DFT results

At the RPBE//r2SCAN+rVV10 level, the reaction Ga(CH3)2* + H* → GaCH3* + CH4(g) (elimination from an adsorbed fragment; the group's CH3 leaves with the other site's H) at the two atoms of one dimer (Ge-Ga(CH3)2 and Ge-H) on otherwise H-terminated Ge(001)-(2×1) (2.56 nm² surface cell) (remark: not checked against measurements) shows an activation energy of 1.77 eV and a reverse barrier height with respect to the products in their adsorbed state of 1.45 eV.